AlGaInO$_{6}$Y (R3), +0.5% biaxial strain in the (0001) plane | r²SCAN+D3(BJ)-ATM | m$_{e}$*: 0.35 m0
O$_{4}$SiTi (I4$_{1}$md), +0.75% biaxial strain in the (100) plane | GGA-PBEsol | m$_{e}$*: 1.93 m0
aragonite-type CO$_{3}$Sr, on the lattice of CaCO3 | GGA-PBE | m$_{e}$*: 1.11 m0
Pb3Ti2SnO9 (Cm), +3% shear strain between [001] and [010] | GGA-PBEsol (remark: doubtful) | m$_{e}$*: 1.45 m0